Formula & Symmetry & Case & Functional & Remark & Work function φ [eV] \\
\hline
FeCo5 & P-3m1 & (10-10) slab, 6.8 Å film & r2SCAN & doubtful: the cells may differ in a second way, such as a distortion that only some of them made, so their differences needn't come from the stated change & 4.71 \\
CoPd2 & I4/mmm & (001) slab, 16.6 Å film & r2SCAN & - & 4.71 \\
LaInO & P4/nmm & (100) slab, 10.1 Å film & HSE06 & doubtful & 2.21 \\
MnAu8Cu2 & C2/m & (110) surface, 7.7 Å film & PBEsol & - & 4.92 \\
CdHgTe2 & - & point defect Ga_Hg in a sheet, 1 in 8 & HSE06 & doubtful & 4.85 \\
Ni3Au2In2 & R-3m & (0001) surface, 13.3 Å film & r2SCAN & - & 4.51 \\
Au3Ag & P-6m2 & (11-20) slab, 7.1 Å film & r2SCAN & - & 4.85 \\
SrMg2PtGa & - & (100) surface slab, about 9 Å thick, with Si for the outermost Ga & HISS & - & 3.51 \\
InGaAs2 & R-3m & (11-20) slab, 3.9 Å film & HSE06 & - & 4.77 \\
Au2SnBi & - & (001) surface slab, about 8 Å thick ({10-10} on the underlying hexagonal axes), with In for the outermost Bi & HSE06 & - & 3.97 \\
WPd3Cu2 & P4/mmm & (110) slab, 5.9 Å film & r2SCAN+SOC & - & 4.76 \\
FeB-type lanthanum monosilicide & Pnma & (001) slab, 6.0 Å film & PBEsol & - & 2.96 \\
NiAgCu5 & I4mm & (100) slab, 6.6 Å film & r2SCAN & doubtful & 4.32 \\
MgRh2 & P63/mmc & (10-10) slab, 4.4 Å film & r2SCAN & - & 4.14 \\
MnBiSe2Br & - & (001) surface slab, about 13 Å thick, with In for the outermost Bi & r2SCAN & - & 5.21 \\
ZrCuGa & Pnma & (010) slab, 8.3 Å film & LDA & - & 4.58 \\
Zr4CoGa & P4/mcc & (101) slab, 8.3 Å film & SG4 & - & 3.53 \\
Sc3Pd2Cu & P-3m1 & (10-10) surface, 11.9 Å film & PBEsol & - & 3.39 \\
Ti6Bi2P & - & (10-10) surface slab, about 12 Å thick (on the ordered crystal's own axes), with Ta for the outermost Ti & TASK & - & 3.66 \\
MoMn2Ga & Fm-3m & (110) slab, 4.1 Å film & PBEsol & doubtful & 4.75 \\
La5NS4 & R-3m & (11-20) slab, 7.9 Å film & HSE06 & - & 2.04 \\
YCoAl2 & Cmcm & (001) slab, 14.0 Å film & r2SCAN+rVV10+SOC & - & 4.10 \\
Ta3Nb3Pt2 & R32 & (10-10) slab, 8.4 Å film & r2SCAN & - & 4.05 \\
ScPd2In2 & P-3m1 & (0001) slab, 10.9 Å film & r2SCAN & - & 4.07 \\